{"formula": "slab model of the tetragonal ZrO2 (101) surface (P42/nmc, free-standing, 6 cation layers)", "case": "indexed on a 3.6 × 3.6 × 5.2 Å cell, with 2 H2O taken up on each face, doped with 2 Al for Zr and 1 O vacancy per 45 Å² cell, dopants in the middle layers", "xc": "r2SCAN on r2SCAN+rVV10 geometries", "remark": "not checked against measurements; the doped film is only metastable", "solution energy relative to corundum and monoclinic ZrO2 [eV per Al]": 1.214}